DFT results

We ran PBEsol on r2SCAN+rVV10 geometries on a slab model of the tetragonal Hf₀.₅Zr₀.₅O₂ (100) surface (P42/nmc, free-standing, 8 cation layers) (cations ordered in alternating Hf and Zr planes, 5 H₂O added to each face of the 37 Å² surface cell, Miller indices for a 3.6 × 3.6 × 5.2 Å cell) (remark: the same calculation in r2SCAN+rVV10 missed its lab check; the bare film is only metastable; it may have no barrier to the lower form; only metastable) and found that its ΔE_ads per H₂O vs. the bare slab (exothermic if negative) is -1.141 eV. We ran r2SCAN on r2SCAN+rVV10 geometries on a free-standing (011) slab of polar orthorhombic (Pca21) HfO₂ with 8 cation layers (polar axis along c, 1 NH₃ adsorbed on each surface per 37 Å² cell) (remark: not checked against measurements; includes the effect of the field from its faces' net charge; the bare film is only metastable; it may have no barrier to the lower form; only metastable) and found that its ΔE_ads per NH₃ vs. the bare slab (exothermic if negative) is -1.351 eV. When a free-standing (101) slab of polar orthorhombic (Pca21) ZrO₂ with 8 cation layers (polar axis: c, substitution: O → 2 Cl, substitutions per face per cell: 1, cell area: 37 Å², face labels: by as-cut polarization) is calculated with one-shot HSE06 on r2SCAN+rVV10 orbitals and geometries (remark: not checked against measurements; the film left that phase as it relaxed, and what it became depends on the search; the bare film is only metastable), the surface reaction energy for HCl on the bare film, per O swapped for 2 Cl with H₂O eliminated (negative if downhill) is -3.082 eV.